DFT results

O(2×1)/W(110) (θ = 0.50 ML, threefold hollow), reaction Ti(NMe2)4 → Ti(NMe2)3* + NMe2* (dissociative adsorption), 1.13 nm² cell by r²SCAN+rVV10 → Bader charge of the reacting W atom at the transition state 0.62 e, Bader charge of the reacting O atom at the transition state -1.25 e, Bader charge of the reacting Ti atom at the transition state 2.12 e, Bader charge of the reacting N atom at the transition state -1.20 e